| Compound | Case | Theory | Remark | Result |
|---|---|---|---|---|
| amorphous multicomponent oxide with In, Ga and Zn cations in a mole ratio of 4:2:3 | Zn atom (bonded to 4 O; 3.85 Å from the defect) at an O vacancy (charge +2; the missing O was bonded to 1 In, 1 Ga and 1 Zn; nearest metals Zn at 2.1 Å, Ga at 2.4 Å, In at 2.5 Å, In at 3.0 Å and Zn at 3.0 Å) | LAK on r2SCAN geometries | such values missed their lab check; a learned potential made the glass | ⁶⁷Zn NMR quadrupolar coupling parameter C_Q 21.1 MHz |
| amorphous InGaZnO4 with a low mass density of 5.53 g cm⁻³ | Zn atom (bonded to 5 O; 3.77 Å from the defect) at an O vacancy (charge 0; the missing O was bonded to 1 Ga and 3 Zn; nearest metals Zn at 1.7 Å, Ga at 1.8 Å, Zn at 2.2 Å, Zn at 3.3 Å and Zn at 3.5 Å) | LAK on r2SCAN geometries | such values missed their lab check; a learned potential made the glass | ⁶⁷Zn NMR quadrupolar coupling parameter C_Q -27.4 MHz |
| amorphous In-Ga-Zn oxide (In:Ga:Zn = 1:1:4) | Zn atom (bonded to 3 O and 1 H; to 4 O without the defect; 1.71 Å from the defect) at an O vacancy holding two H (charge 0; as two H on metals; the missing O was bonded to 1 Ga and 2 Zn; nearest metals Zn at 1.8 Å, Zn at 1.9 Å, Ga at 2.4 Å, Zn at 3.3 Å and Ga at 3.3 Å) | HSE06 on r2SCAN geometries | such values missed their lab check; a learned potential made the glass | ⁶⁷Zn NMR quadrupolar coupling parameter C_Q -20.0 MHz |
| amorphous indium zinc oxide with an atomic In:Zn ratio of 1:1 | Zn atom (bonded to 4 O; 3.07 Å from the defect) at interstitial H (charge -1; as H on metal; nearest metals Zn at 1.7 Å, In at 1.8 Å, In at 3.1 Å, Zn at 3.1 Å and In at 3.3 Å) | LAK on r2SCAN geometries | such values missed their lab check; a learned potential made the glass; usually not the lowest form at this charge; includes a lasting rearrangement of the glass; the sign means little, as η is near 1 | ⁶⁷Zn NMR quadrupolar coupling parameter C_Q -17.4 MHz |
| amorphous multicomponent oxide with In, Ga and Zn cations in a mole ratio of 2:1:2 | Zn atom (bonded to 4 O at 1.94 to 2.11 Å), quenched sample no. 3, free of defects | r2SCAN | such values missed their lab check; a learned potential made the glass | ⁶⁷Zn NMR quadrupolar coupling parameter C_Q -22.7 MHz; electric field gradient asymmetry parameter 0.66 |
| amorphous indium zinc oxide with an atomic In:Zn ratio of 1:2 | Zn atom (bonded to 4 O and 1 H; to 5 O without the defect; 1.94 Å from the defect) at an O vacancy holding one H (charge +1; as H on metal; the missing O was bonded to 1 In and 2 Zn; nearest metals Zn at 1.9 Å, In at 2.0 Å, Zn at 2.0 Å, In at 3.2 Å and Zn at 3.3 Å) | LAK on r2SCAN geometries | such values missed their lab check; a learned potential made the glass | ⁶⁷Zn NMR quadrupolar coupling parameter C_Q -10.6 MHz |
| amorphous multicomponent oxide with In, Ga and Zn cations in a mole ratio of 2:2:1 | Zn atom (bonded to 5 O at 2.01 to 2.28 Å), quenched sample no. 2, free of defects | r2SCAN with semicore states | such values missed their lab check; a learned potential made the glass | ⁶⁷Zn NMR quadrupolar coupling parameter C_Q -15.7 MHz |
| amorphous In-Ga-Zn oxide (In:Ga:Zn = 3:1:1) | Zn atom (bonded to 4 O; 2.45 Å from the defect) at interstitial H (charge +1; as a hydroxyl; nearest metals Zn at 2.4 Å, Zn at 2.4 Å, In at 2.6 Å, Zn at 2.8 Å and Zn at 2.9 Å) | LAK on r2SCAN geometries | such values missed their lab check; a learned potential made the glass | ⁶⁷Zn NMR quadrupolar coupling parameter C_Q 25.3 MHz |
| amorphous multicomponent oxide with In, Ga and Zn cations in a mole ratio of 1:3:6 | Zn atom (bonded to 5 O; 3.54 Å from the defect) at an O vacancy (charge 0; the missing O was bonded to 1 In, 1 Ga and 2 Zn; nearest metals Ga at 1.7 Å, Zn at 1.7 Å, Zn at 1.9 Å, In at 2.8 Å and Ga at 3.5 Å) | r2SCAN | such values missed their lab check; a learned potential made the glass | ⁶⁷Zn NMR quadrupolar coupling parameter C_Q -14.2 MHz; electric field gradient asymmetry parameter 0.66 |
| amorphous multicomponent oxide with In, Ga and Zn cations in a mole ratio of 2:1:1 | Zn atom (bonded to 4 O at 1.91 to 2.01 Å), quenched sample no. 3, free of defects | HSE06 on r2SCAN geometries | such values missed their lab check; a learned potential made the glass | ⁶⁷Zn NMR quadrupolar coupling parameter C_Q -18.0 MHz |
| amorphous indium zinc oxide with an atomic In:Zn ratio of 1:5 | Zn atom (bonded to 4 O; 3.87 Å from the defect) at interstitial H (charge -1; as H on metal; nearest metals Zn at 1.6 Å, Zn at 1.7 Å, Zn at 2.4 Å, Zn at 2.6 Å and Zn at 3.1 Å) | HSE06 on r2SCAN geometries | such values missed their lab check; a learned potential made the glass; usually not the lowest form at this charge | ⁶⁷Zn NMR quadrupolar coupling parameter C_Q 12.3 MHz |
| amorphous gallium zinc oxide with an atomic Ga:Zn ratio of 1:1 | Zn atom (bonded to 5 O; 3.70 Å from the defect) at an O vacancy holding one H (charge -1; as H on metal; the missing O was bonded to 1 Ga and 3 Zn; nearest metals Ga at 1.5 Å, Zn at 1.7 Å, Zn at 1.8 Å, Zn at 2.0 Å and Ga at 3.3 Å) | HSE06 on r2SCAN geometries | such values missed their lab check; a learned potential made the glass; metals trap two of the electrons, and in HSE06 such forms are almost never as stable as charge +1 | ⁶⁷Zn NMR quadrupolar coupling parameter C_Q -18.6 MHz |